{"formula": "Rb3CuO2", "sg": "P21/c, No. 14", "xc": "r2SCAN", "vibrational free energy (50 K) [meV/atom]": 31, "vibrational free energy (100 K) [meV/atom]": 24, "vibrational free energy (200 K) [meV/atom]": -1, "vibrational free energy (298 K) [meV/atom]": -36, "vibrational free energy (600 K) [meV/atom]": -188, "vibrational free energy (1000 K) [meV/atom]": -447}
{"formula": "ZrNBr", "sg": "R-3m", "xc": "r2SCAN+rVV10", "vibrational free energy (50 K) [meV/atom]": 55, "vibrational free energy (100 K) [meV/atom]": 52, "vibrational free energy (200 K) [meV/atom]": 39, "vibrational free energy (298 K) [meV/atom]": 18, "vibrational free energy (600 K) [meV/atom]": -86, "vibrational free energy (1000 K) [meV/atom]": -280}
{"formula": "YAl2Ge2", "sg": "P-3m1, No. 164", "xc": "r2SCAN", "vibrational free energy (50 K) [meV/atom]": 35, "vibrational free energy (100 K) [meV/atom]": 32, "vibrational free energy (200 K) [meV/atom]": 16, "vibrational free energy (298 K) [meV/atom]": -11, "vibrational free energy (600 K) [meV/atom]": -136, "vibrational free energy (1000 K) [meV/atom]": -361}
{"formula": "MnCo2Al3", "sg": "P4/mmm, No. 123", "xc": "r2SCAN", "vibrational free energy (50 K) [meV/atom]": 50, "vibrational free energy (100 K) [meV/atom]": 49, "vibrational free energy (200 K) [meV/atom]": 40, "vibrational free energy (298 K) [meV/atom]": 22, "vibrational free energy (600 K) [meV/atom]": -74, "vibrational free energy (1000 K) [meV/atom]": -258}
{"formula": "Ba2SiTe4", "sg": "P21/m", "xc": "r2SCAN+rVV10", "vibrational free energy (50 K) [meV/atom]": 19, "vibrational free energy (100 K) [meV/atom]": 10, "vibrational free energy (200 K) [meV/atom]": -22, "vibrational free energy (298 K) [meV/atom]": -66, "vibrational free energy (600 K) [meV/atom]": -245, "vibrational free energy (1000 K) [meV/atom]": -541}
{"formula": "beta-WCl6", "xc": "r2SCAN+rVV10", "vibrational free energy (50 K) [meV/atom]": 34, "vibrational free energy (100 K) [meV/atom]": 29, "vibrational free energy (200 K) [meV/atom]": 8, "vibrational free energy (298 K) [meV/atom]": -24, "vibrational free energy (600 K) [meV/atom]": -162, "vibrational free energy (1000 K) [meV/atom]": -404}
{"formula": "CaHBr", "sg": "P4/nmm, No. 129", "xc": "r2SCAN+rVV10", "vibrational free energy (50 K) [meV/atom]": 76, "vibrational free energy (100 K) [meV/atom]": 73, "vibrational free energy (200 K) [meV/atom]": 58, "vibrational free energy (298 K) [meV/atom]": 35, "vibrational free energy (600 K) [meV/atom]": -69, "vibrational free energy (1000 K) [meV/atom]": -258}
{"formula": "Ba4CaF10", "sg": "I4/m, No. 87", "xc": "r2SCAN", "vibrational free energy (50 K) [meV/atom]": 35, "vibrational free energy (100 K) [meV/atom]": 32, "vibrational free energy (200 K) [meV/atom]": 16, "vibrational free energy (298 K) [meV/atom]": -11, "vibrational free energy (600 K) [meV/atom]": -135, "vibrational free energy (1000 K) [meV/atom]": -359}
{"formula": "SrPdO3", "sg": "Cmcm, No. 63", "xc": "r2SCAN", "vibrational free energy (50 K) [meV/atom]": 64, "vibrational free energy (100 K) [meV/atom]": 62, "vibrational free energy (200 K) [meV/atom]": 54, "vibrational free energy (298 K) [meV/atom]": 38, "vibrational free energy (600 K) [meV/atom]": -48, "vibrational free energy (1000 K) [meV/atom]": -217}
{"formula": "CrPS4", "sg": "C2/m, No. 12", "xc": "r2SCAN+rVV10", "vibrational free energy (50 K) [meV/atom]": 52, "vibrational free energy (100 K) [meV/atom]": 50, "vibrational free energy (200 K) [meV/atom]": 39, "vibrational free energy (298 K) [meV/atom]": 19, "vibrational free energy (600 K) [meV/atom]": -82, "vibrational free energy (1000 K) [meV/atom]": -273}
{"formula": "NaLi3GeO4", "sg": "I41/a, No. 88", "xc": "r2SCAN", "vibrational free energy (50 K) [meV/atom]": 72, "vibrational free energy (100 K) [meV/atom]": 71, "vibrational free energy (200 K) [meV/atom]": 63, "vibrational free energy (298 K) [meV/atom]": 48, "vibrational free energy (600 K) [meV/atom]": -33, "vibrational free energy (1000 K) [meV/atom]": -194}
{"formula": "BaPdMoO6", "sg": "P312, No. 149", "xc": "r2SCAN", "vibrational free energy (50 K) [meV/atom]": 65, "vibrational free energy (100 K) [meV/atom]": 62, "vibrational free energy (200 K) [meV/atom]": 51, "vibrational free energy (298 K) [meV/atom]": 32, "vibrational free energy (600 K) [meV/atom]": -62, "vibrational free energy (1000 K) [meV/atom]": -241}